Task: estimate the r²SCAN result for the (001) surface of CaLu2O4 (Pnma).
Answer: ionization energy 5.6 eV

Q: What does r2SCAN+rVV10 give for a (100)-oriented Sb2TeS2 surface (No. 12)?
A: The ionization energy is 5.4 eV.

Task: estimate the r²SCAN result for a (11-20)-oriented surface of Gd3WO6(BO3) (No. 173).
Answer: ionization energy 5.4 eV

Task: estimate the r²SCAN result for a (100)-oriented YbBr2 surface (No. 60).
Answer: ionization energy 3.7 eV